DFT results

Q: What does PET-OMat-S (machine-learned potential) give for Ca2Cu2Mg3 (C2/m)?
A: The E_f is -0.1 eV/atom.

Task: estimate the OFR2 result for AlPd3 (P6_3/mmc).
Answer: E_f -0.6 eV/atom

Q: What does r2SCAN meta-GGA give for Ag5Pt3 (R-3m)?
A: The E_f is 0.0 eV/atom.

Task: estimate the DFT-LDA result for CHf5N4 (R-3m).
Answer: E_f -2.0 eV/atom